Simulation summary

Compound; Space group; Method; Result
Ag3 Ga1 Sr2; Pmm2, orthorhombic; r2SCAN; heat of formation -0.32 eV atom⁻¹
Au1 Cu1 La1 Si2; I-4m2, tetragonal; r2SCAN; cell volume per atom 18.3 Å3/atom
Cs3 Np2 Se6 Y1; C2/m, monoclinic; r2SCAN+rVV10; "abs(m_spin) on Np (SOC) 3.59 μB; total spin moment (SOC included) 7.76 μB per formula unit"
Ni1 Zr5; Cm, monoclinic; r2SCAN; "optical absorption per unit volume of a small spherical particle in water between 400 and 700 nm 13 μm²/μm³; optical absorption per unit volume of a small spherical particle in water between 700 and 1350 nm 4.1 μm²/μm³"